Computed values

With transition-state theory on optB88-vdW//r2SCAN+rVV10, we obtain for the reaction [C7H5O2]* + Hf(NMe2)4 → NMe2* + [C7H5O2]Hf(NMe2)3* (Hf(NMe2)4 = tetrakis(dimethylamido)hafnium) at a full inhibitor layer of benzoic acid (bound by PhCOOH + OH* → C7H5O2* + H2O; 5.0 per nm²) on amorphous HfO<sub>2</sub> with 6.7×10¹⁴ OH/cm² (1.19 nm² cell, gas at 10 Pa) (remark: not checked against measurements; from a constrained structure, not a true saddle; one patch of a glass that a learned potential made; the final products' energy is unknown; with estimated vibrations) a log10 of the site-normalized net reaction rate in s⁻¹ at 150 °C, with competing channels neglected of -78.5, a log10 of the site-normalized net reaction rate in s⁻¹ at 250 °C, with competing channels neglected of -65.0 and a log10 of the site-normalized net reaction rate in s⁻¹ at 350 °C, with competing channels neglected of -55.8.